First-principles data

[HSE06+rVV10 on r2SCAN+rVV10 geometries] single Hf atom on Se-deficient freestanding monolayer 1H-WSe2, two neighbouring Se atoms removed from the top surface (remark: the same calculation in r2SCAN+rVV10 missed its lab check): E_bind at the most favourable binding site, free-atom reference, positive when bound = 6.91 eV, transition-state energy for penetration relative to the free atom = -2.20 eV, energy at the most stable site relative to an adatom on the pristine sheet = -5.26 eV, energy at the through-sheet saddle point with respect to an adatom on the defect-free sheet = -0.55 eV